Simulation summary

According to PET-MAD-S 1.6 (machine-learned potential), a neutral germanium vacancy (next to 4 Cu and 4 Ta) in tantalum copper germanide TaCuGe2 [P4/nmm, tetragonal] (32-atom cell, chemical potentials of the pure elements) has a defect formation energy of 1.72 eV.
According to HSE06, MnPbTeO6(11-20) [P312, trigonal] (5.1 Å thin film) (remark: not the ground state) has an ionization potential of 7.57 eV.